Task: estimate the optB88-vdW//r2SCAN+rVV10 result for the reaction MoOCl4 → MoOCl3* + Cl* at a full inhibitor layer of acetic acid (bound by AcOH → C2H3O2* + ½ H2; 7.4 per nm²) on W (110), bare (1.48 nm² surface unit cell) (remark: not checked against measurements; the inhibitors move aside, over an unknown barrier; the top may be a constrained point on the way into the layer).
Answer: E$_{TS}$ relative to the separated reactants 0.63 eV

Task: estimate the rev-vdW-DF2//r2SCAN+rVV10 result for the reaction [C5H7O2]* + Hf(MeCp)2Me2 → Me* + [C5H7O2]Hf(MeCp)2Me (Hf(MeCp)2Me2 = dimethylbis(methylcyclopentadienyl)hafnium) at a full inhibitor layer of acetylacetone (enol) (bound by Hacac + NH2* → C5H7O2* + NH3; 3.4 per nm²) on a-Si$_3$N$_4$ with an areal density of 4.3 per nm² for NH$_2$ and 4.3 per nm² for NH (1.16 nm² surface unit cell) (remark: not checked against measurements; from a constrained structure, not a true saddle; its edge-sharing tetrahedra may be unusually reactive; one patch of a glass that a learned potential made; the slab has a lower form).
Answer: E$_{TS}$ relative to the separated reactants 3.66 eV and energy barrier with respect to the adsorbed state 4.35 eV